HSE06 run on PuU₂Tl₃S₆ (C2/m, monoclinic) finished: computed least direct gap = 0.92 eV
HSE06 run on lithium monoarsenide (LiAs) (P2₁/c, monoclinic) finished: computed least direct gap = 1.24 eV, computed band gap with spin-orbit coupling = 0.99 eV